DFT results

Zr2FeNiIr2Al2 (P-4m2), (001) surface, ending in half a plane of NiIr over ZrAl
functional: DFT (r2SCAN)
magnetic moment within the atomic spheres of the uppermost Fe atoms: 1.98 Bohr magnetons

ordered Ba0.5Ca0.5Fe2O4 (0001) (P-31m), terminated by half a layer of BaO2 over 2 Fe
functional: r2SCAN+U
magnetic moment within the atomic spheres of the uppermost Fe atoms: 3.64 Bohr magnetons

YbB2 (P6/mmm), (10-10) surface, ending in half a plane of Yb over B
functional: DFT (r2SCAN)
magnetic moment within the atomic spheres of the uppermost Yb atoms: 0.21 Bohr magnetons

MnFeAl2 (001) (Pmmm), terminated by half a layer of Mn over Al
functional: DFT (r2SCAN)
magnetic moment within the atomic spheres of the uppermost Mn atoms: 3.87 Bohr magnetons
magnetic moment within the atomic spheres of the uppermost Fe atoms: 2.17 Bohr magnetons

Sr3NiNb2O9 (P-3m1), (0001) surface, ending in half a plane of Ni over SrO3
functional: r2SCAN+U
magnetic moment within the atomic spheres of the uppermost Ni atoms: 1.51 Bohr magnetons

HoFeO3 (Pnma), (001) surface, ending in O over 2 O and Ho
functional: r2SCAN+U
remark: 4f moments left out
magnetic moment within the atomic spheres of the uppermost Fe atoms: 3.78 Bohr magnetons

YbSe2 (100) (P4/nmm), terminated by YbSe2 over YbSe2
functional: DFT (r2SCAN)
magnetic moment within the atomic spheres of the uppermost Yb atoms: 0.44 Bohr magnetons

K2MnP2S6 (001) (P21/c), terminated by 2 S over P
functional: r2SCAN+rVV10
magnetic moment within the atomic spheres of the uppermost Mn atoms: 4.33 Bohr magnetons

GdCuAs2 (001) (P4/nmm), terminated by half a layer of As over Gd
functional: DFT (r2SCAN)
magnetic moment within the atomic spheres of the uppermost Gd atoms: 7.03 Bohr magnetons

Ca2Fe7O11 (001) (C2/m), terminated by half a layer of O over Fe and O
functional: DFT (r2SCAN)
magnetic moment within the atomic spheres of the uppermost Fe atoms: 3.42 Bohr magnetons

bilayer ruthenate Ca3Ru2O7 (110), terminated by O (out of CaO) over Ca (out of CaO) and O
functional: DFT (r2SCAN)
magnetic moment within the atomic spheres of the uppermost Ru atoms: 1.08 Bohr magnetons

MnPtAl (0001) (P63/mmc), terminated by half a layer of Mn over PtAl
functional: DFT (r2SCAN)
magnetic moment within the atomic spheres of the uppermost Mn atoms: 4.22 Bohr magnetons

hcp Sc (0001) (P63/mmc), terminated by Sc over Sc
functional: DFT (r2SCAN)
magnetic moment within the atomic spheres of the uppermost Sc atoms: 0.20 Bohr magnetons

MnSb2Te4 (010) (C2/m), terminated by MnSb2Te4 over MnSb2Te4
functional: r2SCAN+rVV10
magnetic moment within the atomic spheres of the uppermost Mn atoms: 4.35 Bohr magnetons

ZrFe4P2 (100) (P42/mnm), terminated by P over Fe
functional: DFT (r2SCAN)
magnetic moment within the atomic spheres of the uppermost Fe atoms: 3.01 Bohr magnetons

rock-salt MnN (210), terminated by MnN over MnN
functional: DFT (r2SCAN)
magnetic moment within the atomic spheres of the uppermost Mn atoms: 3.60 Bohr magnetons